At the DD-r2SCANH level, a neutral V_N center in Ca1 I1 N1 Sr1 in P-6m2 (32-atom host supercell) shows a calculated gap between filled and empty levels of 0.000 eV.

According to LDA, a neutral Ge_Si center (site 1 of 2) in Ge3 Si1 Sn3 in Cm (42-atom host supercell) has a calculated gap between filled and empty levels of 0.000 eV.

According to r2SCAN, In5NAs4 in I-4 has a calculated gap between filled and empty levels of 0.000 eV.

At the N12 level, Si substituting for As in RbNaPtAs2 in Cmcm (1 in 16) shows a calculated gap between filled and empty levels of 0.000 eV.

At the HSE06 level, a Ti_In center in wurtzite InP in P63mc (1 out of 24) shows a calculated gap between filled and empty levels of 1.541 eV, a net spin moment of the cell of 1 μB and a largest spin moment on one atom of 0.857 μB.

According to HSE06, a neutral Sb_Sc center in Cr1 O8 Sb1 Sc2 in Cmmm (24-atom host supercell) has a calculated gap between filled and empty levels of 2.110 eV, a net spin moment of the cell of 4 μB and a largest spin moment on one atom of 1.860 μB.

According to r2SCAN, a neutral P_As center in As1 In3 P1 Sb1 in P-4m2 (24-atom host supercell) has a calculated gap between filled and empty levels of 0.077 eV.

According to HSE06, a P_Si center (site 3 of 7) in C1 Si13 in Imm2 (7.69% P-doped) has a calculated gap between filled and empty levels of 0.000 eV.

According to DD-r2SCANH, Ga substituting for Cu (site 2 of 2) in SrCaCu2F8 in I-4 (1 in 8) has a calculated gap between filled and empty levels of 4.649 eV, a net spin moment of the cell of 6 μB and a largest spin moment on one atom of 0.889 μB.

According to r2SCAN0, a Ge_N center (site 3 of 4) in In3 N2 P1 in P1 (1 out of 8) has a calculated gap between filled and empty levels of 0.000 eV.

At the rMS-RPBEl level, a Pb_Sn center in silver tin selenide Ag2SnSe3 in Cm (1 out of 6) shows a calculated gap between filled and empty levels of 0.050 eV.

At the LC-ωPBE level, a F_O center (next to 1 Ga and 1 Nb) in barium gallium niobium oxide Ba2GaNbO6 in P4/mmm (1 out of 24) shows a calculated gap between filled and empty levels of 0.000 eV.

According to mBEEF, Cd2 Hg2 Se1 Te3 in Amm2 has a calculated gap between filled and empty levels of 0.000 eV.

According to r2SCANh, a Zn_Hg center (next to 2 Se and 2 Te) in Hg3 Se1 Te2 in Imm2 (1 out of 15) (remark: doubtful) has a calculated gap between filled and empty levels of 0.182 eV.

According to BEEF-vdW, a Br_O center (2-fold site) in wolframite-type ZnMoO4 (1 out of 16) has a calculated gap between filled and empty levels of 0.615 eV.

At the PBEsol level, CaMgGe in P31m shows a calculated gap between filled and empty levels of 0.000 eV.

At the LDA level, a P_Se center (site 3 of 4) in S6 Se4 Sn5 in Cm (1 out of 8) shows a calculated gap between filled and empty levels of 0.000 eV.

At the HSE06 level, a Cd_In center (site 2 of 2) in B5 In2 N7 in Cm (16.7% Cd-doped) shows a calculated gap between filled and empty levels of 0.000 eV.

At the LDA level, an As_Te center (site 3 of 3) in Mo2 S5 Te3 W2 in P3m1 (1 out of 9) shows a calculated gap between filled and empty levels of 0.000 eV.

At the r2SCAN level, Ga20 P15 Sb6 Sn1 in Cm shows a calculated gap between filled and empty levels of 0.000 eV.

At the HSE06 level, a neutral V_F center in niobium gallium fluoride NbGaF6 in P312 (24-atom host supercell) shows a calculated gap between filled and empty levels of 2.014 eV and a net spin moment of the cell of 1 μB.

According to HSE06, a neutral V_Bi center in Bi1 Hg1 P1 Sr2 in P21/m (30-atom host supercell) has a calculated gap between filled and empty levels of 0.000 eV.

At the r2SCAN+rVV10 level, an As_Si center in Ge7 Si1 in P21/m (1 out of 6) shows a calculated gap between filled and empty levels of 0.000 eV.

At the HSE06 level, a Bi_As center in As2 Ba1 O8 Zr1 in P-3 (1 out of 6) shows a calculated gap between filled and empty levels of 3.615 eV.